We ran DFT-PBEsol on layered hexagonal ZnO doped with 25 cat% Ca, held flat (epitaxially strained to the (0001) plane of the wurtzite phase at +3% biaxial strain, single Zn36Ca12O48 SQS) (remark: not checked against measurements) and found that its ΔE relative to the wurtzite film is 72.1 meV per formula unit.